RPBE run on Ir-substituting Al at the [001] symmetric tilt Σ5 (310) grain boundary in CsCl-type IrAl, one antisite atom per 0.85 nm² (remark: not checked against measurements) finished: energy of the solute at its most stable segregation site minus that on a substitutional site in bulk IrAl = -1.59 eV